| crystal | space group | functional | CIELAB lightness | a* (CIELAB colour) | CIELAB b* (+ yellow, − blue) | C* |
|---|---|---|---|---|---|---|
| NiSn intermetallic | P6/mmm, #191 | DFT-r2SCAN | 76 | -1 | 12 | 12 |